Formula & Symmetry & System & Method & Potential energy offset for electrons across the fault, cation-face side minus anion-face side [eV] \\
\hline
SiC & No. 216 & ISF lying in the (111) plane, under 2% tensile biaxial strain in the plane & PBEsol on r2SCAN geometries & 0.278 \\